{"compound": "Mg8Rh2Cu", "space_group": "C2/m, No. 12", "method": "r2SCAN meta-GGA", "average volume of magnesium atoms by Bader partitioning [Å^3]": 7.3, "average volume of rhodium atoms by Bader partitioning [Å^3]": 47.7, "average volume of copper atoms by Bader partitioning [Å^3]": 41.2}
{"compound": "SrPdNpO6", "space_group": "P-31c, No. 163", "method": "r2SCAN meta-GGA", "average volume of strontium atoms by Bader partitioning [Å^3]": 17.7, "average volume of palladium atoms by Bader partitioning [Å^3]": 11.1, "average volume of neptunium atoms by Bader partitioning [Å^3]": 14.2, "average volume of oxygen atoms by Bader partitioning [Å^3]": 15.2}
{"compound": "MoFe2", "space_group": "Fd-3m", "method": "r2SCAN meta-GGA", "4d orbital population per Mo atom (occupied states)": 5.4, "occupied Mo 4d band center relative to the Fermi level [eV]": -2.36, "3d orbital population per Fe atom (occupied states)": 6.7, "occupied Fe 3d band center relative to the Fermi level [eV]": -2.77}
{"compound": "ScNi4Ga", "space_group": "F-43m, No. 216", "method": "r2SCAN meta-GGA", "stiffness matrix element C11 [GPa]": 233, "stiffness matrix element C12 [GPa]": 140, "stiffness matrix element C44 [GPa]": 74.7}